Computed values

| Formula | Functional | Remark | Result |
|---|---|---|---|
| film of NbIr (100) [P4/mmm] on TaTe4 (110) [P4/mcc] | r²SCAN+rVV10 | - | work of separation 2.24 J m⁻²; minimum interfacial distance 2.79 angstrom; contact potential difference Φ(NbIr) − Φ(TaTe4) 0.102 eV |
| film of Al (100) [Fm-3m] on PtO2 (110) [Pnnm] | r²SCAN+rVV10 | this method failed a lab check: work of separation | work of separation 4.12 J m⁻² |
| Cmcm Pd3Te2(010) on P4mm BaTiO3(100) | r²SCAN+rVV10 | this method failed a lab check: work of separation | work of separation 0.999 J m⁻² |
| film of Hg2GeSe4 (001) [I-4] on Y3Al5O12 (100) [Ia-3d] | r²SCAN+rVV10 | - | work of separation 0.705 J m⁻²; minimum interfacial distance 1.80 angstrom; potential step due to the interface dipole 0.527 eV |
| film of Ni3Se2 (11-20) [R32] on ScAlCO (01-12) [R-3m], coincidence cell 2 | r²SCAN+rVV10 | this method failed a lab check: work of separation | work of separation 1.37 J m⁻² |
| film of ZrSi2 (010) [Cmcm] on Ca3SiO (100) [Pnma] | r²SCAN+rVV10 | this method failed a lab check: work of separation | work of separation 1.60 J m⁻² |
| film of ZrRu (110) [Pm-3m] on LuNiSb (110) [F-43m] | r²SCAN+rVV10 | this method failed a lab check: work of separation | work of separation 3.37 J m⁻² |
| film of RuB2 (110) [Pmmn] on YGe (010) [Cmcm] | r²SCAN+rVV10 | - | work of separation 2.83 J m⁻²; minimum interfacial distance 2.18 angstrom; contact potential difference Φ(RuB2) − Φ(YGe) 0.877 eV |
| film of InAs (110) [F-43m] on NaI (100) [Fm-3m] | r²SCAN+rVV10 | - | work of separation 0.194 J m⁻²; minimum interfacial distance 3.14 angstrom; potential step due to the interface dipole 0.652 eV |
| film of Hf2Si (001) [I4/mcm] on LaRh (010) [Cmcm] | r²SCAN+rVV10 | - | work of separation 2.72 J m⁻²; minimum interfacial distance 2.63 angstrom; contact potential difference Φ(Hf2Si) − Φ(LaRh) 1.62 eV |
| film of PrCd (110) [Pm-3m] on Cu2GeSe3 (010) [Cc] | r²SCAN+rVV10 | this method failed a lab check: work of separation | work of separation 2.12 J m⁻² |
| I41/amd Mo2N(001) on Fdd2 Y3Ge5(001) | r²SCAN+rVV10 | - | work of separation 3.39 J m⁻²; minimum interfacial distance 2.53 angstrom; contact potential difference Φ(Mo2N) − Φ(Y3Ge5) -0.572 eV |